Computed values

## Sc$_2$CuIn in P4/mmm, #123
BLYP results
density of states within about 0.2 eV of the Fermi level: 0.903 states/eV per atom
mean Fermi velocity: 2.844 10⁵ m/s

## ZnIn in P63/mmc
r2SCAN results
resistivity times mean free path, ρλ (in the basal plane): 9.982 10⁻¹⁶ Ω m²
resistivity times mean free path, ρλ (along c): 10.14 10⁻¹⁶ Ω m²

## AgRhCo$_4$Al$_6$ in I4/mmm, #139
r2SCAN results
density of states within about 0.4 eV of the Fermi level: 0.384 states/eV per atom
highest zone-centre vibration of the computed cell: 399.6 cm⁻¹
energy of mixing from RhCo2Al3 and AgCo2Al3 in the P4/mmm structure: 30.64 meV/atom

## ordered AuInTe$_{1.5}$Se$_{0.5}$ in P1, #1
r²SCAN-L results
energy of mixing from AuInTe2 and AuInSe2 in the P1 structure: 13.26 meV/atom